DFT results

With PET-OMAD-S (machine-learned potential), we obtain for Sr2MgAlIn2 (Cm) (+2.25% uniaxial strain along [010]) (remark: without LO-TO splitting) a highest phonon wavenumber at q = 0 (without LO–TO splitting) of 229 cm⁻¹.
With r²SCAN, we obtain for ordered Si0.125Ge0.875 (P3m1, No. 156) (remark: without LO-TO splitting) a highest phonon wavenumber at q = 0 (without LO–TO splitting) of 401 cm⁻¹.
Calculations on ScTiZr6Cu4 (I4mm) (-1.2% biaxial strain in the (001) plane) with PBEsol (remark: without LO-TO splitting) yield a highest phonon wavenumber at q = 0 (without LO–TO splitting) of 258 cm⁻¹.
With r²SCAN, we obtain for Ba2AuO2Cl (R-3m, No. 166) (-1% biaxial strain in the (11-20) plane) (remark: without LO-TO splitting) a highest phonon wavenumber at q = 0 (without LO–TO splitting) of 591 cm⁻¹.
Calculations on BaHgBiH (P4/nmm, No. 129) with PET-MAD-S 1.6 (machine-learned potential) (remark: without LO-TO splitting) yield a highest phonon wavenumber at q = 0 (without LO–TO splitting) of 619 cm⁻¹.
Calculations on Hf2VTiN4 (Pmm2, No. 25) with SevenNet-0 (machine-learned potential) (remark: without LO-TO splitting) yield a highest phonon wavenumber at q = 0 (without LO–TO splitting) of 497 cm⁻¹.
Calculations on ZrVAu (P4/nmm, No. 129) (at 2.5 GPa) with PBEsol (remark: without LO-TO splitting) yield a highest phonon wavenumber at q = 0 (without LO–TO splitting) of 296 cm⁻¹.
Calculations on LuRhH6 (R-3m, No. 166) with PBEsol (remark: without LO-TO splitting) yield a highest phonon wavenumber at q = 0 (without LO–TO splitting) of 2018 cm⁻¹.